Simulation summary

Sr2SnSe5 (strontium tin selenide) (P21212, no. 18) (r2SCAN+rVV10 optimized structure) was studied in r²SCANh, where its calculated bandgap equals 1.82 eV.